Simulation summary

Crystal; Symmetry; Theory; α at 589 nm (direct transitions only) [per μm]; Theoretical maximum power conversion efficiency of a 0.5 μm thick solar cell from direct absorption [%]
Cs2HgCdCl6; Fm-3m; r²SCAN+rVV10 shifted to the HSE06 gap; 0.00; 4.3
antiperovskite Sr₃SbN; Pm3̄m, #221; r²SCAN+rVV10 shifted to the HSE06 gap; 6.7; 25.0
Au₃VSe₄; P4̄3m, #215; r²SCAN+rVV10 shifted to the HSE06 gap; 9.3; 21.8
ZrIrSb; F-43m; r²SCAN shifted to the HSE06 gap; 0.00; 10.7